Computed values

Within PBE, the lithium magnesium manganese fluoride Li2MgMnF6 (No. 7) is found to have a formation energy per atom of -2.91 eV per atom. AgAc2RbPo4 (No. 63) was studied in r2SCAN+rVV10, where its formation energy per atom equals -1.24 eV per atom. Within LDA, MnSbO4 (No. 109) is found to have a formation energy per atom of -1.75 eV per atom. Within r²SCAN, the sodium iron scandium oxide NaFe4ScO8 (No. 160) is found to have a formation energy per atom of -2.00 eV per atom. the ruthenium iridium boride RuIr2B2 (No. 194) was studied in r²SCAN, where its formation energy per atom equals -0.23 eV per atom. the calcium cadmium chromium oxide Ca3CdCr8O16 (No. 6) was studied in r2SCAN+U, where its formation energy per atom equals -2.55 eV per atom. Within r2SCAN+U, Fe3AsO6 (No. 1) is found to have a formation energy per atom of -1.54 eV per atom. Within r²SCAN, TcZr4B2As (No. 38) is found to have a formation energy per atom of -0.73 eV per atom. the yttrium copper gold oxide Y4Cu3AuO12 (No. 6) was studied in r²SCAN, where its formation energy per atom equals -2.24 eV per atom. Within r2SCAN+rVV10, the chromium bromide CrBr3 (No. 148) is found to have a formation energy per atom of -1.08 eV per atom. Measurements on it find a formation enthalpy of -427 kJ/mol (298 K). Mg3Br4Cl2 (No. 12) was studied in r2SCAN+rVV10, where its formation energy per atom equals -1.88 eV per atom. spinel Al2CdS4 was studied in r²SCAN, where its formation energy per atom equals -1.14 eV per atom. Within HSEsol, BaSrI4 (P2/m) is found to have a formation energy per atom of -1.92 eV per atom. Within r²SCAN, the molybdenum nickel phosphide MoNiP (No. 189) is found to have a formation energy per atom of -0.58 eV per atom. intermetallic Hf4Al3 (No. 191) was studied in PBE, where its formation energy per atom equals -0.39 eV per atom. intermetallic Fe2Pt2Al (No. 139) was studied in r²SCAN, where its formation energy per atom equals -0.54 eV per atom.